monoclinic C₂₆H₁₆Te₂ (P2₁/c) by rVV10 => wavenumber of the lowest-lying optical phonon at the Brillouin zone centre (negative if imaginary) 32.94 1/cm
B2 RuHf (Pm3̄m) by LDA => DOS within ~0.2 eV of E_F 0.243 states/eV per atom, mean Fermi speed 7.245 10⁵ m/s
RuNi6Cu5 (Immm) by SevenNet-l3i5 (machine-learned potential) => polycrystalline shear modulus in the Voigt-Reuss-Hill approximation 62.31 GPa, Young's modulus (Voigt–Reuss–Hill average) 167.0 GPa, Poisson's ratio (Voigt–Reuss–Hill average) 0.340, longitudinal wave speed c_L in a polycrystal 5.239 km s⁻¹, transverse acoustic velocity v_T in polycrystalline form 2.577 km s⁻¹, Debye temperature derived from elastic moduli 383.1 K
monoclinic TiCuTlSe₃ (P2₁/m) by HSE06 => volumetric mass density 6.594 g/cc, average nearest-neighbor distance 2.596 Å, unit cell dimension a 8.210 Å, b 3.743 Å, c-axis lattice parameter 9.864 Å, lattice angle β of the conventional cell 113.3 deg
trigonal TaMo₂VSe₈ (P3m1), +1.5% uniaxial strain along [11-20], other dimensions held by HSE06 => maximum spin magnetic moment on a single atom 1.325 μ_B
tetragonal NiTa₂ (I4/mmm), on the lattice of Ta2Pt by r2SCAN => DOS within ~0.2 eV of E_F 1.052 states/eV per atom, mean Fermi speed 3.689 10⁵ m/s, elastic constant C11 186.5 GPa, elastic constant C12 158.8 GPa, elastic constant C13 95.89 GPa, elastic constant C33 213.6 GPa
monoclinic C₃₈H₂₂ (P2₁/c) by DD-r²SCANH => calculated band gap 2.37 eV
cubic FeRuZrGe (F4̄3m) by HSE06 => onset energy of strong light absorption (abs. coeff. 10/μm) 1.944 eV, 589 nm reflectivity 50.35 %, refractive index at a wavelength of 589 nm 5.764, extinction coefficient at 589 nm 0.827, refractive index at a wavelength of 193 nm 2.122, extinction coefficient at 193 nm 3.191